Calculations on a surface O atom (bonded to 2 H and 2 La; donating an H bond to O; 0.2 Å above the adsorbate-free surface's top heavy atom) beside reacted B2H6 (rearranged) on hydroxylated (0001) slab of hexagonal La<sub>2</sub>O<sub>3</sub> (OH coverage: 10.0 nm⁻²) (θ = 0.83 nm⁻²) with r²SCAN ΔSCF on r²SCAN+rVV10 geometries (remark: its lab check passed, but had no case like this; one of several forms of this termination; the surface is metastable, as it has a lower form; the substrate's O line converged slowly; other products may be lower; a little less sure, as it converged slowly) yield a core-level O 1s binding-energy shift (relative to the substrate's own line) of 4.30 eV and a final-state (screening) part of the O 1s shift (relative to the substrate's own line) of 1.97 eV. Calculations on Nb on Zr's site next to Y on Zr's site in monoclinic ZrO2 [P21/c] (charge 0, atom: O with 1 Nb at 1.89 Å, 1 Zr at 2.20 Å and 1 Y at 2.24 Å, 1.9 Å from the defect) with HSE06 ΔSCF on r²SCAN geometries (remark: such values missed their lab check) yield a core-level O 1s binding-energy shift (relative to the same site in the perfect crystal) of 0.19 eV and a core-level O 1s binding-energy shift (relative to the mean over O's sites in the perfect crystal) of -0.06 eV. Calculations on the Si–Y complex (Si<sub>Hf</sub>–Y<sub>Hf</sub>) in HfSiO<sub>4</sub> [I4<sub>1</sub>/amd, tetragonal] (charge -1, atom: O with 2 Si at 1.63 to 1.72 Å and 1 Y at 2.25 Å, 1.7 Å from the defect) with PBEsol ΔSCF on r²SCAN geometries (remark: such values missed their lab check) yield a core-level O 1s binding-energy shift (relative to the perfect crystal) of 0.65 eV. Calculations on an O atom (bonded to 2 Si at 1.64 to 1.68 Å with an angle of 135°; 3.0 Å from the defect's centre; 0.4 Å into the Si from the interface) at a Si vacancy (charge -1; spin moment 1 μB; 2.1 Å into the Si from the interface) in a stack of SiO<sub>2</sub>/Si(001) (biaxial strain: 1.5%, compressive) with PBEsol ΔSCF on HSE06 geometries (remark: atoms' shifts narrowly missed their lab check; one small model of the interface; the mean of any spin-split line) yield a core-level O 1s binding-energy shift (relative to the same atom without the defect) of -0.67 eV. Calculations on an O atom (neighbours Ga at 1.86 Å (which has 4 O), Ga at 1.98 Å (6 O), In at 2.19 Å (6 O); 2.5 Å from the defect) at interstitial H (charge -1; as H on metal; nearest metals In at 1.8 Å, Zn at 2.5 Å, Ga at 2.9 Å, In at 3.1 Å and Ga at 3.1 Å) in a-InGaZnO<sub>4</sub> model prepared by cooling at 3 K/ps with HSE06 ΔSCF on r²SCAN geometries (remark: not checked against measurements; a learned potential made the glass; usually not the lowest form at this charge; includes a lasting rearrangement of the glass; without the cell's charged background, about 0.2 eV higher per unit of positive charge) yield a core-level O 1s binding-energy shift (relative to its element's mean in the defect-free film) of -0.45 eV. Calculations on an O atom (neighbours Ga at 1.88 Å (which has 4 O), Ga at 1.93 Å (5 O), Ga at 1.95 Å (5 O); 2.73 Å from the defect) at an O vacancy holding two H (charge 0; as two H on metals; the missing O was bonded to 1 In and 2 Ga; nearest metals Ga at 1.6 Å, Ga at 2.1 Å, In at 2.4 Å, Ga at 3.2 Å and Ga at 3.6 Å) in amorphous indium-gallium oxide (1:5 In:Ga) with LAK ΔSCF on r²SCAN geometries (remark: not checked against measurements; a learned potential made the glass) yield a core-level O 1s binding-energy shift (relative to its element's mean in the defect-free film) of -0.71 eV. Calculations on an O atom (bonded to 1 Ga at 1.91 Å, 2 Zn at 2.02 to 2.16 Å and 1 Sn at 2.15 Å; bonded to the added Sn; 1.7 Å into the amorphous InGaZnO4 from the interface) at Sn on Ga's site (charge +1; 3.3 Å into the amorphous InGaZnO4 from the interface) in a stack of a-HfO<sub>2</sub>/a-InGaZnO<sub>4</sub> stack with HSE06 ΔSCF (remark: atoms' shifts narrowly missed their lab check; one small model of the interface; includes a wider rearrangement of the stack) yield a core-level O 1s binding-energy shift (relative to the same atom without the defect) of 1.00 eV. With r²SCAN ΔSCF, we obtain for an O atom (neighbours Ga at 1.82 Å (which has 4 O), Ga at 1.83 Å (4 O), Zn at 2.05 Å (3 O); 2.93 Å from the defect) at an O vacancy holding two H (charge 0; as two H on metals; the missing O was bonded to 2 Ga and 1 Zn; nearest metals Ga at 1.7 Å, Ga at 2.0 Å, Zn at 2.4 Å, Zn at 3.0 Å and Zn at 3.3 Å) in amorphous gallium-zinc oxide (1:1 Ga:Zn) (remark: not checked against measurements; a learned potential made the glass) a core-level O 1s binding-energy shift (relative to its element's mean in the defect-free film) of 0.35 eV. Calculations on an O atom (bonded to C, and to Al of the surface; one of 2 alike) of intact adsorbed CO2 on clean Al(111) surface (θ = 0.91 nm⁻²) with r²SCAN ΔSCF on r²SCAN+rVV10 geometries (remark: not checked against measurements; at best metastable, as a reacted form is lower) yield a core-level O 1s binding-energy shift (relative to O bonded to C in gaseous CO2, after adding the adsorbate-free surface's work function) of -6.27 eV, an initial-state part of the O 1s shift (relative to O bonded to C in gaseous CO2, after adding the adsorbate-free surface's work function) of -1.63 eV and a final-state (screening) part of the O 1s shift (relative to O bonded to C in gaseous CO2, after adding the adsorbate-free surface's work function) of -4.64 eV. With HSE06 ΔSCF, we obtain for an O atom (bonded to 1 P at 1.63 Å and 1 Si at 1.65 Å with an angle of 153°; bonded to the added P; at the Si/SiO2 interface at the channel's lower face) at a Si dangling bond (backed by two Si and one O) with P in place of the Si (charge 0; 0.4 Å into the Si from the Si/SiO2 interface at the channel's lower face) in a stack of HfO<sub>2</sub>/SiO<sub>2</sub> on a (001)-oriented silicon substrate (remark: atoms' shifts narrowly missed their lab check; one small model of the interface) a core-level O 1s binding-energy shift (relative to the same atom without the defect) of 0.17 eV. Calculations on an O atom (neighbours Ga at 1.87 Å (which has 4 O), In at 2.13 Å (4 O), In at 2.28 Å (6 O), In at 2.40 Å (6 O); H at 2.15 Å; 2.15 Å from the defect) at an O vacancy with one H 2.2 Å away (charge -1; as H on metal; the missing O was bonded to 2 In and 2 Ga; the metals nearest to the vacant site are In at 1.5 Å, Zn at 1.7 Å, In at 2.3 Å, Ga at 2.8 Å and Ga at 3.7 Å) in amorphous In-Ga-Zn oxide (In:Ga:Zn = 4:2:3) with r²SCAN ΔSCF (remark: not checked against measurements; a learned potential made the glass; metals trap two of the electrons, and in HSE06 such forms are almost never as stable as charge +1; without the cell's charged background, about 0.2 eV higher per unit of positive charge) yield a core-level O 1s binding-energy shift (relative to its element's mean in the defect-free film) of -0.20 eV. Calculations on an O atom (in C9H21O3Ti; bonded to C and Ti, and to Hf of the surface; one of 2 alike) of the adsorbed product of the step Ti(OiPr)4 → Ti(OiPr)3* + OiPr* on bare monoclinic HfO2(-111) (coverage 0.76 per nm²) with r²SCAN ΔSCF on r²SCAN+rVV10 geometries (remark: not checked against measurements; the product may have lower forms) yield a core-level O 1s binding-energy shift (relative to O bonded to C and Ti in gaseous Ti(OiPr)4) of 0.57 eV, an initial-state part of the O 1s shift (relative to O bonded to C and Ti in gaseous Ti(OiPr)4) of 1.66 eV and a final-state (screening) part of the O 1s shift (relative to O bonded to C and Ti in gaseous Ti(OiPr)4) of -1.09 eV. Calculations on an O atom (neighbours Zn at 1.88 Å (which has 4 O), In at 2.02 Å (5 O), In at 2.08 Å (6 O); 3.49 Å from the defect) at an O vacancy (charge +2; the missing O was bonded to 4 In; nearest metals In at 2.3 Å, In at 2.7 Å, In at 2.7 Å, In at 2.9 Å and In at 3.5 Å) in amorphous indium-zinc oxide (5:1 In:Zn) with LAK ΔSCF on r²SCAN geometries (remark: not checked against measurements; a learned potential made the glass; includes a lasting rearrangement of the glass; without the cell's charged background, about 0.2 eV higher per unit of positive charge) yield a core-level O 1s binding-energy shift (relative to its element's mean in the defect-free film) of -0.06 eV. With HSE06 ΔSCF, we obtain for an O atom (bonded to 3 Zr at 2.06 to 2.13 Å; 2.6 Å from the defect's centre; 2.1 Å into the amorphous ZrO2 from the interface) at interstitial H (charge -1; 0.4 Å into the amorphous SiO2 from the interface) in a stack of amorphous ZrO2 on amorphous SiO2 (remark: atoms' shifts narrowly missed their lab check; one small model of the interface; includes a wider rearrangement of the stack) a core-level O 1s binding-energy shift (relative to the mean line inside the amorphous ZrO2 without the defect) of 0.04 eV. With PBEsol ΔSCF on r²SCAN geometries, we obtain for a substitutional Pd impurity at the Ga site (Pd<sub>Ga</sub>) in monoclinic Ga<sub>2</sub>O<sub>3</sub> (charge +1, on the Ga site with 6 O at 1.94 to 2.07 Å, atom: O with 2 Ga at 1.86 to 1.97 Å and 1 Pd at 1.99 Å, 2.0 Å from the defect) (remark: such values missed their lab check) a core-level O 1s binding-energy shift (relative to the same site in the perfect crystal) of 0.59 eV and a core-level O 1s binding-energy shift (relative to the mean over O's sites in the perfect crystal) of 0.37 eV. With HSE06 ΔSCF on r²SCAN geometries, we obtain for an O atom (neighbours Zn at 2.01 Å (which has 3 O), In at 2.12 Å (5 O), In at 2.15 Å (6 O), In at 2.30 Å (6 O); 2.71 Å from the defect) at an O vacancy (charge 0; the missing O was bonded to 2 In, 1 Ga and 1 Zn; nearest metals Zn at 1.6 Å, Ga at 1.7 Å, In at 2.4 Å, In at 2.6 Å and In at 3.5 Å) in amorphous In-Ga-Zn oxide (In:Ga:Zn = 2:3:1) (remark: not checked against measurements; a learned potential made the glass) a core-level O 1s binding-energy shift (relative to its element's mean in the defect-free film) of 0.06 eV. Calculations on an O atom (bonded to 1 In at 2.02 Å and 2 Hf at 2.11 to 2.12 Å; 2.4 Å from the defect's centre; 0.3 Å into the amorphous In3GaZn2O8 from the interface) at an O vacancy (charge 0; 0.7 Å into the amorphous In3GaZn2O8 from the interface) in a stack of a-HfO<sub>2</sub>/a-In<sub>3</sub>GaZn<sub>2</sub>O<sub>8</sub> stack with HSE06 ΔSCF (remark: atoms' shifts narrowly missed their lab check; one small model of the interface) yield a core-level O 1s binding-energy shift (relative to the mean line inside the amorphous In3GaZn2O8 without the defect) of -0.39 eV. With HSE06 ΔSCF on r²SCAN geometries, we obtain for an O atom (neighbours Zn at 1.91 Å (which has 2 O), Zn at 2.00 Å (4 O), Zn at 2.09 Å (4 O), In at 2.24 Å (6 O); 2.84 Å from the defect) at an O vacancy (charge 0; the missing O was bonded to 1 In and 3 Zn; nearest metals Zn at 1.3 Å, Zn at 1.5 Å, Zn at 2.1 Å, In at 2.6 Å and In at 3.4 Å) in amorphous indium-zinc oxide (1:5 In:Zn) (remark: not checked against measurements; a learned potential made the glass; includes a lasting rearrangement of the glass) a core-level O 1s binding-energy shift (relative to its element's mean in the defect-free film) of 0.18 eV. Calculations on an O atom (bonded to 3 Al at 1.73 to 1.87 Å; 4.8 Å from the defect's centre; 4.2 Å into the amorphous Al2O3 from the interface) at an O vacancy (charge 0; 3.1 Å into the amorphous Al2O3 from the interface) in a stack of a-HfO<sub>2</sub>/a-Al<sub>2</sub>O<sub>3</sub> stack with r²SCAN ΔSCF on HSE06 geometries (remark: atoms' shifts narrowly missed their lab check; one small model of the interface) yield a core-level O 1s binding-energy shift (relative to the mean line inside the amorphous Al2O3 without the defect) of 0.12 eV. Calculations on an O atom (neighbours Ga at 1.94 Å (which has 5 O), In at 2.13 Å (5 O), Ga at 2.15 Å (5 O), In at 2.18 Å (6 O); 2.41 Å from the defect) at an O vacancy holding one H (charge +1; as H on metal; the missing O was bonded to 1 In, 2 Ga and 1 Zn; nearest metals Ga at 1.8 Å, Zn at 2.1 Å, Ga at 2.3 Å, In at 2.4 Å and Ga at 3.5 Å) in amorphous oxide with a metal composition of In:Ga:Zn = 1:4:1 with HSE06 ΔSCF on r²SCAN geometries (remark: not checked against measurements; a learned potential made the glass; without the cell's charged background, about 0.2 eV higher per unit of positive charge) yield a core-level O 1s binding-energy shift (relative to its element's mean in the defect-free film) of 0.34 eV. With HSE06 ΔSCF on r²SCAN geometries, we obtain for an O atom (of a hydroxyl; neighbours Ga at 2.03 Å (which has 5 O), Ga at 2.10 Å (5 O), In at 2.31 Å (6 O); H at 0.971 Å; 0.97 Å from the defect) at interstitial H (charge +1; as a hydroxyl; nearest metals Ga at 2.5 Å, In at 2.6 Å, Ga at 2.6 Å, Ga at 2.7 Å and In at 2.8 Å) in amorphous indium-gallium oxide (1:1 In:Ga) (remark: a learned potential made the glass; includes a lasting rearrangement of the glass; without the cell's charged background, about 0.2 eV higher per unit of positive charge) a core-level O 1s binding-energy shift (relative to its element's mean in the defect-free film) of 1.49 eV. With HSE06 ΔSCF on r²SCAN+rVV10 geometries, we obtain for an O atom (in OH; bonded to H, and to Ge of the surface) of the adsorbed product of the step H2O → OH* + H* (H2O dissociates at a bond to H) on bare Ge(100), with buckled dimers (p(2×2)) (coverage 0.78 per nm²) (remark: not checked against measurements; the product may have lower forms) a core-level O 1s binding-energy shift (relative to O bonded to 2 H in gaseous H2O) of -3.90 eV. Calculations on an O atom (bonded to 2 Ge at 1.73 to 1.79 Å with an angle of 134°; 3.4 Å from the defect's centre; 0.6 Å into the amorphous GeO2 from the interface) at a Ge dangling bond (backed by three Ge) (charge -1; 0.5 Å into the Ge from the interface) in a stack of Ge(110) with an overlayer of GeO<sub>2</sub> with HSE06 ΔSCF (remark: atoms' shifts narrowly missed their lab check; one small model of the interface) yield a core-level O 1s binding-energy shift (relative to the same atom without the defect) of -0.43 eV.